Simulation summary

Compound	System	Functional	Remark	Change from the bulk in the spacing between cation layers 1 and 2 (counted from the surface, mean of both faces) [%]	Change from the bulk in the spacing between cation layers 2 and 3 (counted from the surface, mean of both faces) [%]	Change from the bulk in the spacing between cation layers 3 and 4 (counted from the surface, mean of both faces) [%]	Change from the bulk in the spacing between cation layers 4 and 5 (counted from the surface, mean of both faces) [%]
free-standing (11$\bar{2}$0) film of 8 cation layers cut from hexagonal (P-3m1) La$_{2}$O$_{3}$	indexed with a = 3.9 Å, b = 3.9 Å, c = 6.1 Å, coverage of 2 H$_{2}$O per 41 Å² on each surface	r2SCAN+rVV10	not checked against measurements	6.2	-0.9	1.2	-1.0